Calculated properties

Ni₇Nb (P6̄m2) was studied in HSE06, where its electronic density of states near the Fermi level (within about 0.2 eV) equals 0.436 states/eV per atom, its arithmetic mean of the Voigt and Reuss shear moduli equals 80.66 GPa, its Young's modulus (Voigt–Reuss–Hill average) equals 215.5 GPa, its C11 equals 342.1 GPa, its C12 equals 169.8 GPa and its C13 equals 138.0 GPa.
Within r2SCAN, PtNb₃Ta₂ (Cmmm) is found to have an electronic density of states near the Fermi level (within about 0.2 eV) of 0.804 states/eV per atom, an arithmetic mean of the Voigt and Reuss shear moduli of 64.80 GPa, a Young's modulus (Voigt–Reuss–Hill average) of 176.1 GPa, a Voigt-Reuss-Hill Poisson ratio ν_VRH of 0.359, a v_L (polycrystal) of 4.706 km s⁻¹ and a transverse sound velocity v_t of the polycrystalline aggregate of 2.210 km s⁻¹.
tantalum(IV) sulfide (P4₂/mnm) was studied in rVV10, where its electronic density of states near the Fermi level (within about 0.2 eV) equals 0.497 states/eV per atom.
CrMo2Si2C5 (P3m1) was studied in LDA, where its electronic density of states near the Fermi level (within about 0.2 eV) equals 0.378 states/eV per atom.
In₂Pd (Fm3̄m) was studied in SCAN, where its electronic density of states near the Fermi level (within about 0.2 eV) equals 0.361 states/eV per atom and its average band velocity magnitude at E_F equals 12.23 10⁵ m/s.
Ga₆AuCa (P4/mmm) (ε_biax = -1.5% in the (001) plane) was studied in r2SCAN (remark: doubtful: the k-mesh, or the interpolation on it, may be too coarse), where its electronic density of states near the Fermi level (within about 0.2 eV) equals 0.257 states/eV per atom.
Within WC, Mo3Co4Sn2 (P-3m1) is found to have an electronic density of states near the Fermi level (within about 0.2 eV) of 1.146 states/eV per atom, a spin polarization near the Fermi level of -30.30 % and a largest on-site spin moment of 1.345 Bohr magnetons.
NdNaO₂ (R3̄m) (pressure: 6 GPa) was studied in optPBE-vdW (remark: doubtful: the run may have ended in a false, metastable or unconverged electronic or spin state), where its electronic density of states near the Fermi level (within about 0.2 eV) equals 0.899 states/eV per atom, its average band velocity magnitude at E_F equals 1.038 10⁵ m/s and its spin polarization near the Fermi level equals 100 %.